{"compound": "CdI2-type SnSe₂", "method": "PET-OMat-S+D3(BJ) (machine-learned potential)", "lowest q = 0 optical phonon frequency ν_opt (minus sign if imaginary) [1/cm]": 118.5}
{"compound": "Ca₃ZnO₄", "space_group": "Cmmm", "system": "-1.6% uniaxial strain along [001]", "method": "DD-RSH-CAM", "computed smallest direct gap [eV]": 6.187}
{"compound": "TaRuN₂", "space_group": "Pmm2", "method": "r²SCAN+SOC", "computed E_gap [eV]": 0.00}
{"compound": "half-Heusler LiCdP", "space_group": "F-43m", "method": "PET-OMAD-S (machine-learned potential)", "formation energy from the elements [eV/atom]": -0.47}